We ran r²SCAN+rVV10 shifted to the HSE06 gap on ZnPtCl6 in C2 and found that its direct optical absorption onset E_onset at 1 μm⁻¹ is 3.46 eV, its calculated absorption onset energy minus bandgap is 0.30 eV, its direct optical absorption onset E_onset at 10 μm⁻¹ is 3.65 eV, its absorption coefficient at 589 nm from direct transitions is 0.00 per μm and its maximum theoretical PV efficiency for a 0.5-micrometer-thick absorber (direct absorption only) is 1.4 %. We ran r2SCAN on SrRh2Zn5 in Immm and found that its average Bader volume of Sr is 19.8 Å^3, its average Bader volume of Rh is 22.2 Å^3 and its average Bader volume of Zn is 16.9 Å^3. When Hf2TiFe2Pd2As4 in Pm is calculated with r2SCAN, the average Hf Bader charge is 1.68 e, the average Ti Bader charge is 1.42 e, the average Fe Bader charge is 0.12 e, the average Pd Bader charge is -0.53 e and the average As Bader charge is -0.99 e. When Zr2TaMo in P4mm is calculated with r2SCAN, the magnitude of CQ(Mo) is 2.56 MHz and the highest NQR transition frequency for Mo is 0.768 MHz. We ran r2SCAN on Rh2GeSb in Pmn21 and found that its single-crystal elastic constant C44 is 90.7 GPa, its single-crystal elastic constant C55 is 78.9 GPa and its single-crystal elastic constant C66 is 94.9 GPa. We ran r2SCAN on BaCa(CO3)2 (barium calcium carbonate) in C2/c and found that its 5p-projected electron count per Ba site in the occupied bands is 6.0, its centre of gravity of the occupied Ba 5p states with respect to the top of the valence band is -10.67 eV, its 2p-projected electron count per C site in the occupied bands is 1.4, its centre of gravity of the occupied C 2p states with respect to the top of the valence band is -5.93 eV, its 2p-projected electron count per O site in the occupied bands is 4.9 and its centre of gravity of the occupied O 2p states with respect to the top of the valence band is -3.12 eV. When Sc2Co3Ga in R-3m is calculated with r2SCAN, the magnetic moment at the Sc site is -0.28 μB and the magnetic moment at the Co site is 1.66 μB. We ran r2SCAN on RhPdAgSn in F-43m and found that its first-neighbor distance r(Pd–Ag) is 2.76 angstrom, its first-neighbor distance r(Rh–Ag) is 2.76 angstrom and its first-neighbor distance r(Rh–Sn) is 2.76 angstrom.